Computed values

monoclinic N2O4 [P21/c]
functional: HSE06
computed lowest direct bandgap: 4.25 eV

MgBe2Te3 [Cc]
functional: DD-r2SCANH with spin-orbit coupling
computed energy gap: 2.91 eV

ScMgTl [P63/mmc]
functional: r²SCAN
crystallographic density D_x: 6.81 g/cm3
formation energy with respect to competing phases: -37 meV atom⁻¹
atomisation energy per atom: 2.91 eV per atom
total density of states (TDOS) at E_F: 0.17 per eV per atom

Ti4N5 [I4/m], wavelength: 633, thickness: 10
functional: r²SCAN
lowest principal plasma energy: 3.44 eV
intermediate-to-maximum principal plasma frequency ratio: 0.90
energy width ΔE of the transparent range above the lowest plasmon resonance: 0.00 eV
optical reflectance for 633 nm light: 39 %
plasmonic quality factor −ε_1/ε_2 at 633 nm: 0.00
CIELAB L*: 69

ZrCr2 [Cmcm]
functional: r²SCAN
crystallographic density D_x: 6.50 g/cm3
formation energy with respect to competing phases: 127 meV atom⁻¹
atomisation energy per atom: 4.09 eV per atom
total density of states (TDOS) at E_F: 0.75 per eV per atom
expt.: ZrCr2 (phase not stated): density 6.8 g/cm³

B2 LuZn [Pm-3m]
functional: HSE06, intrinsic part, bands filled at 300 K
spin Hall conductivity (HSE06): 129 ħ/e S/cm
σ_SH (HSE06, spin ∥ spin current): 0 ħ/e S/cm

La3TiO [Pm-3m], (110) slab
functional: r2SCAN+rVV10
electron work function: 2.68 eV

Ca3Al2O6 [I4/mmm], (101) slab
functional: r²SCAN
E_surf: 1.06 J/m2

KNd(CO3)2 [Pmn21]
functional: PBE0
remark: 4f moments left out
net magnetization: 0.00 μB per atom

SnO(SO4) [C2/c]
functional: HSE06
remark: without LO-TO splitting
highest-frequency Γ mode without LO–TO splitting: 1186 cm^-1

LaGaTe2 [P21/m]
functional: G0W0@r2SCAN
computed E_g^G₀W₀: 1.72 eV

Dy2Ni2Cd3 [Cmmm]
functional: r²SCAN
remark: 4f moments left out
net magnetization: 0.00 μB per atom